DFT results

TaCr2 (P63/mmc)
functional: r²SCAN
crystal density: 11.53 g/cm³
E_hull (compound itself excluded from the hull): 69 meV per atom
E_coh: 4.91 eV atom⁻¹
Fermi-level density of states: 0.76 per eV per atom
experimental value: density 11.2 g/cm³ (C14)

BaLaMn₂O₆ (P4/mmm)
functional: r²SCAN
crystal density: 6.74 g/cm³
E_hull (compound itself excluded from the hull): 3 meV per atom
E_coh: 5.76 eV atom⁻¹
Fermi-level density of states: 0.10 per eV per atom